orthorhombic ZrNiGe (space group Pnma) was studied in PBEsol+DMFT, where its largest screened d-shell local moment in the paramagnetic phase equals 0.053 μB, its instantaneous d-shell moment (maximum over sites) equals 1.014 μB and its quasiparticle mass renormalization equals 1.170.
Within DFT-PBEsol, CoPSe (space group P21/c) is found to have a ΔE_f of -0.57 eV atom⁻¹.
The (110) surface plane of cubic Zr2MoRh (space group Fm-3m) (4.6-Å-thick slab) was studied in rev-vdW-DF2 (remark: doubtful: the average over energy may be far from the value at the Fermi level itself, and can even change the other way), where its D(E) averaged from about 0.2 eV below to about 0.2 eV above E_F equals 1.036 states/eV per atom.
A neutral magnesium vacancy defect (Vac_Mg) (site 2 of 2) in rhombohedral Mg2HfSnO6 (space group R3) (40-atom supercell, elemental reference states) was studied in DFT-HSE06, where its defect formation energy equals 9.64 eV.
Within DFT-HSE06, the (10-10) surface plane of trigonal Ni2AuCuSn4 (space group P-3m1) (3.5-Å-thick slab) is found to have a calculated bandgap of 0.00 eV.
A neutral tellurium-on-sulfur antisite (Te_S) in hexagonal InGaSTe (space group P-6m2) (32-atom supercell, elemental reference states) was studied in MS0 (remark: doubtful: it includes the strain energy of another functional's geometry), where its defect formation energy equals 0.30 eV.
monoclinic Ge2Sn2SeSTe2 (space group Pm) was studied in DFT-PBEsol, where its ΔE_mix vs. R3m GeSnSTe and R3m GeSnSeTe equals 2.454 meV atom⁻¹.
Within PET-OMat-S (machine-learned potential), a neutral sulfur vacancy defect (Vac_S) (site 5 of 6) in a sheet of Sb3AsS6 (40-atom supercell, elemental reference states) is found to have a defect formation energy of 1.11 eV.
A rhodium dopant on a magnesium site (Rh_Mg) in B4 MgSe (1 of 24 replaced) was studied in DFT-PBEsol, where its energy of substitution equals 4.15 eV.
A neutral copper-on-ruthenium antisite (Cu_Ru) in tetragonal RuCuCo2Al4 (space group I4/mmm) (32-site supercell) was studied in PBEsol+DMFT, where its largest screened d-shell local moment in the paramagnetic phase equals 0.154 μB and its instantaneous d-shell moment (maximum over sites) equals 1.364 μB.
A thallium dopant on an indium site (Tl_In) (site 1 of 2) in rhombohedral In2Ga3Al2P7 (space group R3m) (16.7% Tl substitution) was studied in DFT-HSE06, where its calculated largest eigenvalue gap in the neighborhood of the Fermi level equals 1.794 eV and its calculated HOMO-LUMO gap equals 1.794 eV.
A neutral antimony vacancy defect (Vac_Sb) in monoclinic Bi2Sb2SeTe5 (space group C2/m) (40-site supercell) was studied in rVV10, where its average outward breathing displacement of the defect's nearest neighbours equals -0.074 Å and its greatest distance moved by any host atom equals 0.296 Å.
An arsenic dopant on an oxygen site (As_O) (site 2 of 2) in tetragonal Pb3O4 (space group P42/mbc) (1 of 16 replaced) was studied in DFT-r2SCAN, where its net spin magnetic moment per cell equals 0.999 μB and its maximum site-projected spin moment equals 0.325 μB.
Within HISS, a bismuth dopant on a tin site (Bi_Sn) in monoclinic CdGa2SnO6 (space group C2/c) (1 of 4 replaced) (remark: doubtful) is found to have a calculated largest eigenvalue gap in the neighborhood of the Fermi level of 1.423 eV.
Within PET-MAD-S 1.6 (machine-learned potential), In5S7 (space group C2/m) is found to have an average volume per atom of 23.1 Å³ per atom.
Within DFT (LDA), a tungsten dopant on a hafnium site (W_Hf) in trigonal HfZrCTe (space group P-3m1) (1 of 8 replaced) (remark: doubtful: it includes the strain energy of another functional's geometry) is found to have an energy of substitution of 2.62 eV.